formula, system, method, remark, quadrupole coupling C_Q of ¹⁷O [MHz], field-gradient asymmetry η
amorphous InGaZnO4 quenched at 270 K/ps, "O atom (bonded to 2 Ga and 1 Zn at 1.83 to 1.97 Å), quenched sample no. 4, free of defects", r2SCAN, such values missed their lab check; a learned potential made the glass, 5.98, 0.54